Computed values

YbZnSn [P63mc] by r2SCAN+rVV10 → formation energy per atom -0.64 eV per atom
Ti3CuGa3 [C2/m] by DFT (LDA) (remark: doubtful: it includes the strain energy of another functional's geometry) → formation energy per atom -0.39 eV per atom
La3YBi4 [Cmmm] by DFT-r2SCAN → formation energy per atom -1.27 eV per atom
Fr3IrF6 [Fm-3m] by r2SCAN+D3(BJ) → formation energy per atom -2.46 eV per atom